Computed values

Compound & System & Functional & Closest copper–carbon distance, charge state -1 [Å] & Δr(Cu) from the lattice site, q = -1 [Å] & Closest copper–carbon distance, charge state -2 [Å] & Δr(Cu) from the lattice site, q = -2 [Å] \\
\hline
cubic diamond (C) & Cu$_{C}$ center & DD-RSH-CAM & 1.76 & 0.09 & 1.77 & 0.04 \\